At the r2SCAN meta-GGA level, the (010) surface of α-VIr [Cmmm] (ending in Ir over Ir) shows a work function of 4.7 eV. According to r2SCAN with HSE06 band edges, W on Ta's site in Li2TaNbO6 [R3] (remark: further charges may be stable) has a unpaired electrons (charge +1) of 0.00 and a unpaired electrons (charge 0) of 1. At the r2SCAN with HSE06 band edges level, a Mg dopant on a Li site (Mg_Li) in Li₄WO₅ (lithium tungsten oxide) [P1̄] (on the 1a site, fractional coordinates 0, 0, 0) (remark: further charges may be stable) shows a zero phonon line (hole capture at charge 0) of 3.96 eV, a relaxation energy (hole capture at charge 0) of 1.07 eV, a mean phonon energy (hole capture at charge 0) of 85 meV, a lower bound on the Huang Rhys factor (hole capture at charge 0) of 12.6, a classical barrier to nonradiative capture (hole capture at charge 0) of 1.95 eV and an emission peak if radiative (hole capture at charge 0) of 2.89 eV. At the r2SCAN+rVV10 level, a (001) slab of In₂SnTe (indium tin telluride) [I4̄2d] (outermost layer half a plane of In, subsurface SnTe) shows an outer atoms move out from slab middle (In) of -1.14 Å.